HSE06 hybrid DFT run on rhombohedral perovskite AlLaO₃, Ti substitutional on La (Ti_La) (remark: this method missed its lab check on levels) finished: ZPL energy for electron capture by the +1 charge state = 3.00 eV, Franck–Condon shift for electron capture at charge +1 = 1.32 eV, ⟨ħω⟩ (e⁻ capture, initial q = +1) = 73 meV, lower limit of the Huang-Rhys parameter for electron capture at q = +1 = 18.1, classical barrier for nonradiative electron capture in the +1 charge state = 0.54 eV, vertical emission energy for radiative electron capture by the +1 state = 1.68 eV
HSE06 hybrid DFT run on nitrogen interstitial close to the amorphous Al₂O₃/amorphous InGa₃Zn₂O₈ interface, 0.7 Å into the amorphous InGa3Zn2O8 from interface 2, bonded to 1 In + 2 O at charge +3, bonded to 1 Ga + 1 O + 2 Zn at charge -1 (remark: one site in one model; one charge is only metastable; the glass itself may hold the carrier; this method missed its lab check; includes rebonding) finished: E − EV of amorphous InGa₃Zn₂O₈ for the vertical -1 → 0 transition = 1.37 eV, reorganisation energy released in charge state 0 after vertical charge transition from -1 = 1.82 eV, mass-weighted displacement ΔQ between charge states 0 and -1 = 10.0 amu^½ Å
DD-PBE0 on HSE06 geometries run on wurtzite GaN, interstitial Mo atom (Moᵢ), charge +2, spin 1, about Cs symmetry, nucleus: Ga with 3 N at 1.81 to 2.07 Å, 1 Mo at 2.31 Å and 1 Ga at 2.73 Å, 2.31 Å from the atom with the most spin finished: e²qQ/h for ⁶⁹Ga = -84.2 MHz, spin density integrated over the atom's Voronoi cell = -0.002 electrons
r2SCAN molecular dynamics run on SiO₂, PKA on the Si sublattice, low-quartz structure, supercell of 180 atoms at 0 K, struck atom bound to 4 O and launched with 35.7 eV along [0.27 -1 0.73 -0.64], 49° from the vector to a bonded atom, O at forward distance 3.3 Å and lateral offset 1.2 Å, one simulation finished: ΔE_pot at 3.59 fs (relative to the pristine crystal) = 5.03 eV, ΔE_pot at 5.07 fs (relative to the pristine crystal) = 7.14 eV, ΔE_pot at 7.4 fs (relative to the pristine crystal) = 8.37 eV, ΔE_pot at 10.76 fs (relative to the pristine crystal) = 10.95 eV, ΔE_pot at 16.24 fs (relative to the pristine crystal) = 15.96 eV, ΔE_pot at 24.93 fs (relative to the pristine crystal) = 20.78 eV
HSE06 hybrid DFT run on rutile SnO₂, Cd substitutional on Sn (Cd_Sn), spin state with total moment 1 μB for defect charge -1 and 0 μB for defect charge -2 (remark: such values missed their lab check) finished: relaxation energy in charge state -1, from the equilibrium geometry of charge state -2 = 0.61 eV, Huang–Rhys factor S for relaxation in charge state -1 from the geometry of charge state -2 = 12, effective phonon energy ħΩ in charge state -1, along the -1/-2 configuration coordinate = 39 meV, relaxation energy in charge state -2, from the equilibrium geometry of charge state -1 = 0.66 eV, Huang–Rhys factor S for relaxation in charge state -2 from the geometry of charge state -1 = 13, effective phonon energy ħΩ in charge state -2, along the -1/-2 configuration coordinate = 42 meV
HISS run on wurtzite AlN (P6₃mc, no. 186), vacancy–Ge complex (Vac_N–Ge_Al), spin-polarized, total moment 1 μB at charge state -1 and 0 μB at charge state -2, not the lowest-energy structure but a metastable one at charge state -2 (remark: one charge is never the lowest (negative U)) finished: mass-weighted displacement ΔQ between charge states -1 and -2 = 3.56 amu^½ Å, largest atom displacement on changing charge state, -1/-2 = 0.32 angstrom
PBEsol on HSE06 geometries run on β-Ga₂O₃, Se substitutional on O (Se_O), charge +3, spin 1/2, on the O site with 3 Ga at a mean 1.91 Å, about C1 symmetry, nucleus: Se with 1 O at 1.78 Å and 3 Ga at 2.51 to 2.89 Å, part of the defect and with the most spin (remark: this charge is never the stable one; the isotropic part lacks core polarization; in a test radical the isotropic part was over 25% off the all-electron value) finished: A_iso(⁷⁷Se) = 18.8 MHz, axial part b of the ⁷⁷Se hyperfine interaction (A∥ = a_iso + 2b) = 308 MHz
DD-PBE0 on HSE06 geometries run on polar orthorhombic HfO₂ (Pca2₁, no. 29), Sr substitutional on Hf (Sr_Hf), charge -1, spin 1/2, about C1 symmetry, nucleus: Hf with 7 O at 2.02 to 2.24 Å, 2.08 Å from the atom with the most spin (remark: this charge is never the stable one; the electron may be partly the host's own; the isotropic part lacks core polarization) finished: ¹⁷⁷Hf Fermi contact hyperfine interaction = -24.5 MHz, ¹⁷⁷Hf anisotropic hyperfine parameter b (A∥ = a + 2b) = -0.80 MHz
r2SCAN meta-GGA run on ZrHfO₄ (Pc, no. 7), Si–F complex (Si_Hf–F_O), polar orthorhombic phase, Hf and Zr in alternate (001) planes, charge +1, at a 3-fold site of O, C1 symmetry, atom: the defect's Si, with 4 O and 1 Zr as neighbours finished: on-site IFC along the stiffest principal axis (rest of the lattice fixed) = 53.8 eV/Å², on-site IFC (intermediate axis, other atoms fixed) = 44.1 eV/Å², smallest eigenvalue of the on-site force-constant matrix with all other atoms held fixed = 28.1 eV/Å²
optB88-vdW//rev-vdW-DF2 run on reaction Ir(hfac)(CO)2* → Ir(CO)2* + hfac* on Ir(111) precovered with 1.2 hfac per nm², 1.61 nm² cell, hfac: hexafluoroacetylacetonate (remark: the same calculation in rev-vdW-DF2 missed its lab check on clean surfaces' barriers; the barrier may be too high, as the path starts above the reactants' lowest state; DFT didn't follow the whole path) finished: forward barrier Ea,fwd, referenced to the adsorbed reactant = 1.43 eV, transition-state energy relative to the gas-phase reactant = -1.61 eV
TASK on r2SCAN geometries run on AlN (hexagonal, P63mc) with 6.25% Te occupancy on the N site (3.0×10²¹ cm⁻³), periodic charge-neutral doping, pristine r2SCAN lattice constants, SOC not included (remark: not checked against measurements; the structure may be peculiar to so small a cell) finished: mean energy of the majority-spin Te p level in the valence band (above the valence band edge) = -0.11 eV, bottom of the majority-spin Te p level in the valence band (above the valence band edge) = -0.66 eV, top of the majority-spin Te p level in the valence band (above the valence band edge) = 0.23 eV, filling of the majority-spin Te p level in the valence band = 100 %, share on Te of the majority-spin Te p level in the valence band = 41 %
r2SCAN meta-GGA run on ScAl₃ (Pm3̄m, no. 221), Cu3Au-type (L1_2) structure, compressive loading along [110], other stress components fully relaxed (remark: past the first instability in r2SCAN) finished: lateral strain normal to both the load axis and [001] at 30% axial compression = 3.3 %